DFT results

With r2SCAN+rVV10, we obtain for the reaction Hf(NMe2)4 → C8H23HfN4* + H* (by C-H scission; Hf(NMe2)4 = tetrakis(dimethylamido)hafnium) at a full inhibitor layer of (diethylamino)trimethylsilane (bound by SiMe3(NEt2) → SiC7H18N* + ½ H2; 2.0 per nm²), less one molecule per cell, on clean W(110) (1.48 nm² cell) (remark: an unconfirmed saddle) an atoms-in-molecules (AIM) charge of the reacting W atom at the transition state of 0.20 e, an atoms-in-molecules (AIM) charge of the reacting C atom at the transition state of 0.10 e and an atoms-in-molecules (AIM) charge of the reacting H atom at the transition state of -0.17 e.